DFT results

CeRhPd2 in P4/mmm by r²SCAN -> compression modulus 156 GPa
CaZn(CO3)2 in R-3 by r²SCAN -> compression modulus 106 GPa
NiAl2GeO6 in R3 by r2SCAN+U -> compression modulus 239 GPa
Li4SiO4 in Cmcm by r²SCAN -> compression modulus 98 GPa
Cr3GeN in Pmc21 by r²SCAN -> compression modulus 117 GPa
CaMg4O5 in R-3m by r²SCAN -> compression modulus 152 GPa
OsTa3S6 in P6322 by r²SCAN -> compression modulus 131 GPa
KTaO2(TeO3) in P21/m by r²SCAN -> compression modulus 71 GPa